r2SCAN meta-GGA predicts that K2Sr2TeO6 [C2/m, monoclinic] has an E_g (r2SCAN, no SOC) of 2.95 eV.